First-principles data

LAK on r2SCAN geometries run on amorphous In-Ga mixed oxide with a molar In-to-Ga ratio of 1:2, O vacancy with one H 3.7 Å away (charge 0; as H on metal; the missing O was bonded to 3 Ga; the metals nearest to the vacant site are Ga at 1.7 Å, In at 2.2 Å, In at 2.3 Å, In at 3.0 Å and Ga at 3.4 Å) (remark: not checked against measurements; a learned potential made the glass; this form is never the stable one in HSE06) finished: rms width of the whole ESR spectrum from In, Ga and H hyperfine coupling = 88.9 mT, rms width of the whole ESR spectrum from In, Ga and H hyperfine coupling with the dominant nucleus omitted = 34.1 mT, spin delocalization (participation ratio, fraction of the ~180-atom cell) = 0.041
r²SCAN run on amorphous-phase Ga2O3, O vacancy with one H 3.4 Å away (charge 0; as H on metal; the missing O was bonded to 3 Ga; the metals nearest to the vacant site are Ga at 2.2 Å, Ga at 2.4 Å, Ga at 2.6 Å, Ga at 3.1 Å and Ga at 3.3 Å) (remark: not checked against measurements; a learned potential made the glass; this form is never the stable one in HSE06) finished: rms width of the whole ESR spectrum from In, Ga and H hyperfine coupling = 181.0 mT, rms width of the whole ESR spectrum from In, Ga and H hyperfine coupling with the dominant nucleus omitted = 2.7 mT, spin delocalization (participation ratio, fraction of the ~180-atom cell) = 0.014
LAK on r2SCAN geometries run on amorphous-phase In2O3, O vacancy holding one H (charge 0; as H on metal; the missing O was bonded to 4 In; nearest metals In at 2.4 Å, In at 2.5 Å, In at 2.5 Å, In at 2.5 Å and In at 2.6 Å) (remark: not checked against measurements; a learned potential made the glass; it may ionize in a larger cell; this form is never the stable one in HSE06) finished: rms width of the whole ESR spectrum from In, Ga and H hyperfine coupling = 354.2 mT, rms width of the whole ESR spectrum from In, Ga and H hyperfine coupling with the dominant nucleus omitted = 48.1 mT, spin delocalization (participation ratio, fraction of the ~180-atom cell) = 0.044
LAK on r2SCAN geometries run on amorphous In-Ga-Zn oxide (In:Ga:Zn = 1:4:1), O vacancy (charge +1; the missing O was bonded to 3 Ga; nearest metals Ga at 1.8 Å, Ga at 2.1 Å, Ga at 3.0 Å, Zn at 3.1 Å and Ga at 3.5 Å) (remark: not checked against measurements; a learned potential made the glass; this form is never the stable one in HSE06) finished: rms width of the whole ESR spectrum from In, Ga and H hyperfine coupling = 105.2 mT, rms width of the whole ESR spectrum from In, Ga and H hyperfine coupling with the dominant nucleus omitted = 31.6 mT, spin delocalization (participation ratio, fraction of the ~170-atom cell) = 0.033
r²SCAN run on amorphous In-Ga oxide (In:Ga = 3:1), O vacancy with one H 3.2 Å away (charge 0; as H on metal; the missing O was bonded to 4 In; the metals nearest to the vacant site are In at 1.9 Å, In at 2.0 Å, In at 2.4 Å, In at 3.8 Å and In at 3.8 Å) (remark: not checked against measurements; a learned potential made the glass; it may ionize in a larger cell; this form is never the stable one in HSE06) finished: rms width of the whole ESR spectrum from In, Ga and H hyperfine coupling = 408.7 mT, rms width of the whole ESR spectrum from In, Ga and H hyperfine coupling with the dominant nucleus omitted = 64.0 mT, spin delocalization (participation ratio, fraction of the ~180-atom cell) = 0.061
HSE06 on r2SCAN geometries run on amorphous Ga-Zn mixed oxide with a molar Ga-to-Zn ratio of 5:1, interstitial H (charge 0; as unbonded H; nearest metals Zn at 2.4 Å, Ga at 2.6 Å, Ga at 2.7 Å, Ga at 2.7 Å and Ga at 2.8 Å) (remark: not checked against measurements; a learned potential made the glass; this form is never the stable one in HSE06) finished: rms width of the whole ESR spectrum from In, Ga and H hyperfine coupling = 22.7 mT, rms width of the whole ESR spectrum from In, Ga and H hyperfine coupling with the dominant nucleus omitted = 2.6 mT, spin delocalization (participation ratio, fraction of the ~170-atom cell) = 0.016
HSE06 on r2SCAN geometries run on amorphous indium gallium zinc oxide with an atomic ratio of In:Ga:Zn = 1:3:2, O vacancy holding one H (charge 0; with one electron trapped on metals) (remark: not checked against measurements; a learned potential made the glass; such forms are almost never the stable ones; some sites may ionize in a larger cell; some sites have a separate and much higher structure than the next lower charge's) finished: average overall EPR linewidth (standard deviation) from In, Ga and H hyperfine interactions for 23 sites = 178.9 mT, σ of the entire EPR pattern (In, Ga and H hfs), min of 23 sites = 26.9 mT, rms width of the whole ESR spectrum from In, Ga and H hyperfine splittings (largest of 23 sites) = 693.7 mT, SD (1σ) of the rms width of the whole EPR hyperfine pattern (In, Ga and H nuclei, 23 sites) = 166.7 mT
HSE06 on r2SCAN geometries run on amorphous InGaZnO4 with a low mass density of 5.24 g cm⁻³, O vacancy holding one H (charge 0; as H on metal; the missing O was bonded to 2 Ga and 1 Zn; nearest metals Ga at 1.7 Å, Zn at 2.0 Å, Ga at 2.3 Å, Zn at 3.0 Å and Zn at 3.4 Å) (remark: not checked against measurements; a learned potential made the glass; it may ionize in a larger cell; this form is never the stable one in HSE06) finished: rms width of the whole ESR spectrum from In, Ga and H hyperfine coupling = 172.3 mT, rms width of the whole ESR spectrum from In, Ga and H hyperfine coupling with the dominant nucleus omitted = 41.1 mT, spin delocalization (participation ratio, fraction of the ~170-atom cell) = 0.046
r²SCAN run on amorphous indium gallium zinc oxide with an atomic ratio of In:Ga:Zn = 3:1:1, O vacancy holding one H (charge 0; as H on metal; the missing O was bonded to 1 In and 3 Zn; nearest metals Zn at 2.0 Å, Zn at 2.0 Å, In at 2.2 Å, Zn at 2.8 Å and In at 3.0 Å) (remark: not checked against measurements; a learned potential made the glass; it may ionize in a larger cell; this form is never the stable one in HSE06) finished: rms width of the whole ESR spectrum from In, Ga and H hyperfine coupling = 325.5 mT, rms width of the whole ESR spectrum from In, Ga and H hyperfine coupling with the dominant nucleus omitted = 228.1 mT, spin delocalization (participation ratio, fraction of the ~170-atom cell) = 0.060